Simulation summary

A neutral missing Ca atom (VCa) in Pd3Ca2Si in R-3m, #166 (calculated in a cell of 24 atoms) was studied in HISS, where its N(E) within ~0.4 eV of E_F equals 0.218 states/eV per atom. The (010) surface plane of Mg6S5Se in C2/m, #12 (thickness t = 5.5 Å) was studied in GGA-PBEsol, where its electron affinity equals 4.01 eV. Within optB88-vdW, the (10-11) surface plane of AlB2-type hafnium diboride (thickness t = 19.2 Å) is found to have a N(E) within ~0.2 eV of E_F of 0.160 states/eV per atom. Within HSE06+D3, a sheet of Mo2SSe2Te in Cm, #8 (1 monolayer) is found to have a computed band-gap energy of 1.90 eV.